Formula & Space group & Case & Functional & Remark & Surface formation energy [J/m^2] \\
\hline
La2Mn4GeSiC2 & Amm2 & (100) surface & r²SCAN & - & 1.6 \\
Th5AuSiAs3 & Imm2, No. 44 & (010) face & r2SCAN+rVV10 & - & 1.1 \\
YCo4Si2 & P42/mnm, No. 136 & (210) face & r²SCAN & - & 1.9 \\
NaAl22As13Te14 & F-43m & (110) surface & r²SCAN & may be polar & 0.6 \\
SrSn3Se4 & Pm-3m, No. 221 & (210) face & r2SCAN+rVV10 & - & 0.5 \\
Co3Ga2Ge & Cmmm, No. 65 & (151) face & r²SCAN & - & 1.5 \\
NiPd2 & Pnma & (012) surface & r²SCAN & - & 1.7 \\
Mn22RuB6 & Cm, No. 8 & (010) face & r²SCAN & - & 2.4 \\
MnFe & Imma & (112) surface & r²SCAN & - & 2.0 \\
HgSnS & P21/m, No. 11 & (10-2) face & r2SCAN+rVV10 & - & 0.3 \\
Mn2Ir & Cmmm & (151) surface & r²SCAN & - & 2.4 \\
ZrNb3Mn8 & Cm, No. 8 & (11-1) face & r²SCAN & - & 2.3 \\
HgAs2 & P41212, No. 92 & (103) face & r²SCAN & may be polar & 0.4 \\
MnFe2 & I4/mmm, No. 139 & (100) face & r²SCAN & - & 2.1 \\
V2NiCuSi2 & Pmn21, No. 31 & (111) face & r²SCAN & - & 2.3 \\
Zr2TiN2 & C2/m, No. 12 & (201) face & r²SCAN & - & 2.0 \\
PtTcO4 & I41md, No. 109 & (111) face & r²SCAN & - & 1.5 \\
BaCdInBi2 & P63/mmc, No. 194 & (10-11) face & r2SCAN+rVV10 & perhaps lowered by a distortion & 0.6 \\
HfOs3B & Pm-3m, No. 221 & (310) face & GGA-PBEsol & - & 3.3 \\
Fe4Be3Si & I4/mcm & (111) surface & GGA-PBEsol & - & 2.8 \\
AIS (AgInS2) & P3m1, No. 156 & (11-20) face & r²SCAN & - & 0.4 \\
ScMoFeRu3Ga2 & Cmme, No. 67 & (100) face & GGA-PBEsol & - & 2.3 \\
Sc4C3 & I-43d & (211) surface & r2SCAN+rVV10 & may be polar & 2.2 \\
ZrTiCrMn3 & P63mc, No. 186 & (20-21) face & r²SCAN & - & 1.9 \\
Mg2NbN3 & P-3m1, No. 164 & (10-13) face & r²SCAN & - & 1.1 \\
Co3NiAlSi3 & P21, No. 4 & (011) face, spin polarisation off & r²SCAN & - & 2.2 \\
In2AlTe3 & C2/m, No. 12 & (20-1) face & r2SCAN+rVV10 & - & 0.1 \\
NaNi4O8 & C2/m, No. 12 & (001) face & r²SCAN & - & 0.9 \\
ordered Mg0.25Cd0.25Zn0.5O & I-42m, No. 121 & (110) face & r²SCAN & - & 1.2 \\
Mn6Zn2CN & P4/mmm, No. 123 & (001) face & r²SCAN & - & 1.3 \\
MgVMo3N6 & P-6c2 & (11-24) surface & r²SCAN & - & 2.3 \\
GaAl2V3O12 & I-4 & (110) surface & r²SCAN & may be polar & 0.9 \\